First-principles data

interfacial diffusion of Cl at the Cu(111)/TaN(0001) coincidence interface with N-terminated WC-type TaN, 4:3 coincidence cell, rotation angle 30°, TaN strained by -0.6% and -0.6% by PBEsol (remark: the same calculation in r2SCAN missed its lab check; an idealized interface) => vacancy-mediated migration barrier of substitutional Cl on Cu sites along [-101], as an Cl–vacancy pair 0.88 eV, vacancy-mediated migration barrier of substitutional Cl on Cu sites along [1-21], as an Cl–vacancy pair 0.88 eV